DFT results

With r²SCAN, we obtain for orthorhombic ScTaMgAs (space group Pmmn, no. 59) (on the lattice of ScTaInAs) a density of states within about 0.2 eV of the Fermi energy of 0.561 states/eV per atom.